Zr₆PtPb in #200; phonons alone in r2SCAN, at 300 K; electron λ_mfp (300 K, r2SCAN) 2.3 nm
Dy3PbB in Pm-3m, (210) surface; GGA-PBEsol; E_surf 1.44 J/m2
NaLiSn2Br3Cl3 in R3; r²SCAN; r2SCAN electronic dielectric constant 3.79
Sr₂TiTa₂WO₁₂ in #143; HSE; calculated band gap with SOC 5.13 eV; theoretical density 6.27 g/cm^3; signed distance to the hull of all other phases (positive above) 31 meV atom⁻¹
MgNiRhAl₅ in #157, spin-orbit: if heavy; r²SCAN; r2SCAN square-wire resistivity ρ (w = 8 nm, T = 300 K, any SOC correction included) 58.6 uOhm cm
CdTe (cadmium telluride); PBEsol, with the gap widened to HSE06's; ion-clamped dielectric constant (Eg increased to the HSE06 value) 7.3; static relative permittivity εr with the bandgap opened to match HSE06 10.4
Cu2ZnSnSe2S2 in Fmm2; Boltzmann equation in r2SCAN; r2SCAN BTE coherent share of κ_lat at 300 K 1.64 %; κL,max/κL,min at 300 K (r2SCAN, BTE) 1.32; lattice thermal conductivity along the least conductive direction at 300 K (BTE, r2SCAN) 6.22 W/m·K; mean phonon Γ/ω at 300 K (r2SCAN BTE) 2.41 %; lattice thermal conductivity (κxx + κyy + κzz)/3 at 300 K in r2SCAN 7.2 W/m·K
pyrochlore lanthanum hafnate in #227, temperature: 300; Boltzmann equation in r2SCAN; average lattice thermal conductivity at 300 K from the Boltzmann transport equation with r2SCAN 2.95 W/m·K; lattice thermal conductivity along the least conductive direction at 300 K (BTE, r2SCAN) 2.95 W/m·K; κL,max/κL,min at 300 K (r2SCAN, BTE) 1.00; mean relative phonon linewidth at 300 K (r2SCAN) 4.1 %; relative coherence contribution to the lattice thermal conductivity at 300 K (r2SCAN) 20 %
MoNO₂F₅ in #1; r2SCAN+rVV10; net spin moment 0.00 μ_B/atom
wolframite-type MnMoO4 in P2/c; r2SCAN+U; theoretical density 5.20 g/cm^3; signed distance to the hull of all other phases (positive above) -78 meV atom⁻¹; vs measured: MnMoO4 (monoclinic, C2/m): density 4.05 g/cm³ (298 K)
FeCrO₂(OH)₂ in #160; HSE; calculated bandgap 3.31 eV
Sr₂LaTi₃O₉ in #165; r²SCAN; B0 189 GPa
CaMg₂P₂ in #194; r²SCAN; net spin moment 0.00 μ_B/atom
Y₃Se₄ in #65; r2SCAN+rVV10; ωp (E ∥ a) 3.16 eV; ħω_p,b 3.82 eV; ħω_p,c 3.91 eV; plasma frequency maximized over polarization directions 3.91 eV
Mg₂Sb₂Te₅ in #164, carriers: electrons, per-atom: 0.05; r²SCAN; r2SCAN superconducting Tc for n-type doping of 0.05 electrons/atom 3.8 K; anisotropic Tc at a doping of 0.05 electrons per atom (r2SCAN) 4.1 K; r2SCAN λep at 0.05 e⁻/atom doping 0.76; ω_log (r2SCAN, electron doping of 0.05 e/atom) 8.1 meV
delafossite CuGaO2 in R-3m, temperature: 300, mass of: Ga, mass: 27.0; Boltzmann equation in r2SCAN+U, with Ga's mass set to 27; κC/(κP + κC) at T = 300 K (phonon BTE, r2SCAN+U, mass substitution on one element) 0.64 %; four-phonon scattering fraction for heat-carrying phonons at 300 K (BTE, r2SCAN+U, one element's mass changed) 13.3 %; phonon mean free path at 50% cumulative lattice thermal conductivity at 300 K (BTE, r2SCAN+U, one element's mass changed) 42.8 nm; r²SCAN+U phonon BTE thermal conductivity in the a direction at 300 K with a modified mass for one atomic species 31.47 W/m·K; b-axis lattice thermal conductivity κl at T = 300 K from Boltzmann transport theory in r2SCAN+U, with one element assigned a different mass 31.47 W/m·K; phonon thermal conductivity in the c direction at 300 K from the BTE with r2SCAN+U force constants and an artificial mass for one element 45.41 W/m·K